Calculated properties

* SiMe3(OMe) adsorbed on bare Ru(0001), coverage 0.99 per nm², intact: rev-vdW-DF2 shortest bond from adsorbate O to surface Ru 2.37 Å
* Pca2_1 Hf0.5Zr0.5O2 (011) slab in vacuum (8 cation layers), spontaneous polarization along c, Hf/Zr/Hf/Zr plane sequence, 1 OH⁻/37 Å² added to the + face, 1 H⁺/37 Å² to the − face: r²SCAN+rVV10 (remark: not checked against measurements; rough, as the bare film leaves this phase) energy change from the bare film (per pair of charges put on the faces, taking up H2O, negative if favorable) -1.334 eV
* neutral He atom interacting with a neutral Kr atom in vacuum, different orbitals for different spins, lowest state found: scalar-relativistic r²SCAN net number of unpaired spins (0.07 Å apart) 0.00, net number of unpaired spins (0.15 Å apart) 0.00, net number of unpaired spins (0.2 Å apart) 0.00, net number of unpaired spins (0.25 Å apart) 0.00, net number of unpaired spins (0.3 Å apart) 0.00, net number of unpaired spins (0.35 Å apart) 0.00
* Nd-doped tetragonal (P42/nmc) HfO2 with Nd on 6.25% of cation sites and compensating vacancies on 1.56% of O sites, zero stress, one Hf30Nd2O63 special quasirandom structure (SQS): r²SCAN+rVV10 (remark: the tetragonal cell is distorted, and is tetragonal only on average) mean Bader charge of Nd 2.22 e, mean Bader charge of Hf 2.73 e, mean Bader charge of O -1.37 e
* surface step BH2OC(CH3)(CHC(CH3)(O))* → BHOC(CH3)(CHC(CH3)(O))* + H* on the Co(0001) surface: harmonic transition-state theory on rev-vdW-DF2 (remark: this method missed its lab check on barriers) log10 of the forward rate constant in s⁻¹ (200 °C) 12.3, log10 of the forward rate constant in s⁻¹ (300 °C) 12.6, log10 of the forward rate constant in s⁻¹ (400 °C) 12.8, log10 of the backward rate constant in s⁻¹ (300 °C, per site at unit coverages) 9.9, log10 of the reaction probability per collision from the gas (300 °C) 0.0
* TaI5(g) + 13/4 SiH2Cl2(g) → TaSi2(s) + 5/4 SiI4(g) + 13/2 HCl(g): ωB97M(2) with measured sublimation enthalpies and rev-vdW-DF2's formation energy of the solid (remark: the same calculation in ωB97M-V missed its lab check) reaction enthalpy at 298 K 3.39 eV
* diamond cubic elemental silicon, zinc at a substitutional site, charge 0, spin 1, about C3v symmetry, nucleus: Zn with 4 Si at 2.34 to 2.45 Å, part of the defect and with the most spin: r²SCAN on HSE06 geometries (remark: the ground state is unsure; sensitive to the k-mesh; rough, as it's sensitive to the k-mesh) quadrupole coupling eQVzz/h of ⁶⁷Zn -27.4 MHz
* GaSb (gallium(III) antimonide) (F-43m, No. 216), (111) intrinsic stacking fault, free-hole density of 2×10²⁰ /cm³: PBEsol on r²SCAN geometries (remark: not checked against measurements) fault energy 44.7 mJ/m²
* low-density amorphous structure of InGaZnO4 at 5.53 grams per cubic centimetre, O atom (bonded to 2 In and 2 Zn; 3.85 Å from the defect) at interstitial H (charge -1; as a hydroxyl; nearest metals Zn at 2.5 Å, Zn at 2.5 Å, In at 2.6 Å, Ga at 2.7 Å and Ga at 2.9 Å): LAK on r²SCAN geometries (remark: such values missed their lab check; a learned potential made the glass; metals trap two of the electrons, and in HSE06 such forms are almost never as stable as charge +1) quadrupole coupling C_Q of ¹⁷O -1.88 MHz
* Ir_4 cluster on the clean GaN(10-10) surface, minimum-energy piled-up or vertical arrangement: r²SCAN+rVV10 shortest Ir-Ir distance within the cluster 2.37 Å, shortest distance to a surface N atom 2.11 Å, net Bader charge on the cluster -0.02 e, net Hirshfeld spin moment on the cluster 2.0 μB, adhesion energy against the free cluster frozen in this shape (positive if bound) 8.37 eV
* ZrN (zirconium mononitride) (Fm-3m, No. 225), neutral zirconium vacancy, Δμi ≤ 0 and vacancy E_f ≥ 0 as the only bounds on the rich limits, no limits from other compounds: PBEsol on r²SCAN geometries (remark: not checked against measurements) formation energy (Zr-rich) 2.97 eV, formation energy (N-rich) 0.00 eV
* Y2O3(111) (bixbyite, Ia-3, fluorinated surface, 3.1 F/nm²), reaction Y(acac)2* + F* + Sn(acac)2(g) → Y(acac)3* + SnF(acac)(g) at a top Y atom (originally bonded to 3 O and 3 F), 1.94 nm² slab cell: r²SCAN+rVV10 (remark: not checked against measurements; a state may be metastable) reaction energy of the ligand's uptake 0.34 eV
* free-standing ZrO2 slab (parent phase: monoclinic P21/c, orientation: (111), cation layers: 2), after adsorption of 4 H2O per 49 Å² on each of the two surfaces: HSE06 on r²SCAN+rVV10 geometries (remark: not checked against measurements; sensitive to the arrangement of H; the k-mesh can miss a band edge) ionisation energy (mean of both faces) 7.25 eV, electron affinity (mean of both faces) 1.52 eV, theoretical band gap (counting any surface states) 5.72 eV
* amorphous SiO2 bearing 4.1 OH groups per square nanometer, F atom (in C2F3O2; bonded to C; one of 3 alike) of the adsorbed product of the step OH* + CF3COOH → O2CCF3* + H2O, 0.69 nm⁻² coverage: HSE06 ΔSCF on r²SCAN+rVV10 geometries (remark: its lab check passed, but had no case like this; one small patch, and a learned potential made the glass; the surface is metastable, as it has a lower form; the product may have lower forms) core-level F 1s binding energy (from the vacuum level of the adsorbate-free surface, calibrated to one measured line) 694.07 eV
* dissociation of PtOF into PtO and F in the gas phase: PBE0-D3(BJ)//ωB97X-D3(BJ) (remark: not checked against measurements; a ground state's spin is unsure) bond dissociation energy at 0 K 3.90 eV
* COH* dissociation to CO* + H* on Si-terminated RhSi(011), a MnP-type structure indexed with b < a < c: RPBE//rev-vdW-DF2 activation barrier from the adsorbed reactant 0.46 eV
* Cu (copper) (Fm-3m, No. 225), brittle cleavage along a (111) sheet of Ta solutes occupying Cu lattice sites, Ta areal density 4.52 nm⁻², i.e. 1 per 4 in-plane primitive cells, uncharged cell, interlayer spacing 2.06 Å at the cut: r2SCAN (remark: not checked against measurements) change in the rigid work of separation per Ta atom (from the pure crystal's) 0.12 eV, peak traction (in rigid separation) 23.0 GPa, relative change in the peak traction (from the pure crystal's) 3.5 %
* gas-phase reaction InEt2(hmds) + H2O → InEt(hmds)(OH) + C2H6, hmds: bis(trimethylsilyl)amido: r²SCAN-D4//PBE0-D3(BJ) (remark: not checked against measurements; the barrier from the reactants' complex may be much higher) activation enthalpy at 298 K (one step, from separated reactants) 35.1 kJ/mol
* SiC (carborundum) (F-43m, No. 216), Si vacancy in the core of the Si-core 90° Lomer dislocation, Burgers vector 1/2⟨110⟩, line along ⟨110⟩, glide plane (001), core structure: 5/7 ring, one defect per 12.3 Å of line: HSE06 on r²SCAN geometries (remark: not checked against measurements; the crystal between the cell's cores is strongly sheared; a neighbour fills the vacancy at the core or in the bulk) most stable charge state (at the core, Fermi level at mid-gap) 1 e, most stable charge state (in the bulk, Fermi level at mid-gap) 2 e, transition level above the bulk valence band (+2/+1, at the core) 1.03 eV, transition level above the bulk valence band (+1/0, at the core) 1.81 eV, transition level above the bulk valence band (+2/+1, in the bulk) 1.43 eV, transition level above the bulk valence band (+1/-1, in the bulk) 2.13 eV
* gaseous BCl2(NHtBu), name: (tert-butylamino)dichloroborane: ωB97M-V//ωB97X-D3(BJ) (remark: the ion is at best metastable) B 2p share of the extra electron's orbital in the relaxed anion 38 %, B 2s share of the extra electron's orbital in the relaxed anion 18 %, Cl 3p share of the extra electron's orbital in the relaxed anion 17 %, N 2p share of the extra electron's orbital in the relaxed anion 6 %, H 1s share of the extra electron's orbital in the relaxed anion 5 %, share of the extra electron's orbital in the relaxed anion that lies outside the free atoms' occupied shells 14 %
* gas-phase reaction AlF3(NHMe2) → AlF3 + HNMe2: PBE0-D3(BJ) Al-N distance to the leaving ligand in the reactant 1.980 Å, total Wiberg-Mayer bond order to the leaving ligand 0.40, relaxed force constant of the bond that breaks 161 N/m, Bader charge on the leaving ligand in the reactant 0.06 e, electronic dissociation energy to unrelaxed fragments 234 kJ/mol
* pristine Si0.5Ge0.5(100) with buckled dimers in a p(2×2) arrangement, surface Ge atom (bonded to 3 Si, and to C of the adsorbate; 0.5 Å below the adsorbate-free surface's top heavy atom) beside intact adsorbed hexafluoroacetylacetone (enol), 0.82 nm⁻² coverage: HSE06 ΔSCF on r²SCAN+rVV10 geometries (remark: its lab check passed, but had no case like this; one random arrangement of the alloy; a 3p hole stands in for the 3d one) core-level Ge 3d5/2 binding energy (from the vacuum level of the adsorbate-free surface, calibrated to one measured line) 34.24 eV, core-level Ge 3d5/2 binding-energy shift (relative to the substrate's own line) 0.30 eV
* intermetallic Hf2Ga (I4/mcm, No. 140), r2SCAN-optimized geometry: PBEsol ballistic conductance per area (across the (001) plane) 0.753 ×10¹⁵ S/m², ballistic conductance per area (across the (100) plane) 0.529 ×10¹⁵ S/m², ballistic conductance per area (across the (110) plane) 0.523 ×10¹⁵ S/m², ballistic conductance per area (across the (101) plane) 0.722 ×10¹⁵ S/m², ballistic conductance per area (across the (111) plane) 0.685 ×10¹⁵ S/m²
* adsorbed NH2 on Ir(111): r²SCAN+rVV10//rev-vdW-DF2 (remark: the same calculation in rev-vdW-DF2 missed its lab check) formation energy (against NH3(g) and H2(g)) -0.61 eV